DFT results

DFT-PBEsol predicts that a (100) slab of Pt-Pd-Ni compound Pt2PdNi6 in P4_2/mnm (film thickness 7.7 Å) has a mean nearest-neighbour (NN) spacing of 2.426 Å, a separation of the film's two opposite outermost atomic planes of 6.363 Å and a minimum nearest-neighbour distance of 2.320 Å. DFT-r2SCAN predicts that neutral V_Ti (14-fold site) in Ti-Fe-Al compound Ti4Fe5Al in P4/mmm (periodic cell with 40 atoms) has a near-Fermi-level density of states (DOS, window half-width ≈ 0.4 eV) of 0.429 states/eV per atom, a spin polarization near EF of -31.65 %, a net spin magnetization integrated over the cell of 6.391 μB and a maximum local spin moment of 2.197 μB. DFT-r2SCAN gives the Rh-Pt-Ni compound Rh2PtNi in P4/mmm a near-Fermi-level density of states (DOS, window half-width ≈ 0.4 eV) of 1.141 states/eV per atom, a spin polarization near EF of -34.06 % and a maximum local spin moment of 1.020 μB. DFT-r2SCAN predicts that a (100)-oriented slab of lanthanum rhodium antimonide (LaRhSb2) (roughly 13 angstroms thick, using the ordered phase's crystallographic axes, outermost lanthanum atoms replaced by cerium) (remark: doubtful) has an electron work function of 3.8 eV. rev-vdW-DF2 predicts that neutral V_Ti (site 2 of 4) in HfTi4Se5Te5 in P3m1 (45-atom supercell, referenced to the pure elements) has a ΔEf of 5.7 eV. SCAN predicts that KMgSbBr4Cl2 in C2 has an E_mix (ref. KMgSbCl6 and KMgSbBr6, both P312) of -0.605 meV atom⁻¹. r²SCAN+D3(BJ)-ATM predicts that SrRu2SiP in I4mm has a formation energy from the elements of -0.9 eV atom⁻¹. DFT-PBEsol predicts that manganese iron boride (MnFeB2) in Amm2 has a near-Fermi-level density of states (DOS, window half-width ≈ 0.4 eV) of 0.637 states/eV per atom, a spin polarization near EF of -23.03 % and a maximum local spin moment of 1.593 μB. DFT-r2SCAN predicts that a (100) slab of Ba-Rh-Ir-Sn compound BaRhIrSn2 in P4/nmm (film thickness 9.2 Å) has a near-Fermi-level density of states (DOS, window half-width ≈ 0.2 eV) of 0.597 states/eV per atom. DFT-HSE06 gives a (001) slab of scandium silver telluride (ScAgTe2) in P-42_1m (film thickness 13.7 Å) a VBM depth below vacuum of 5.5 eV. DFT-HSE06 gives a (10-10) slab of titanium indium nitride (Ti2InN) in P6_3/mmc (film thickness 5.3 Å) an electron work function of 4.0 eV. DFT-PBEsol gives the (001) surface of ScPtIn2 in Cmcm (11.4 Å film) a near-Fermi-level density of states (DOS, window half-width ≈ 0.2 eV) of 0.587 states/eV per atom.